DFT results

[HSE06+D3] Bi7SbS12 (Pm, No. 6): energy of mixing from Sb2S3 and Bi2S3 in the Pnma structure = 1.917 meV/atom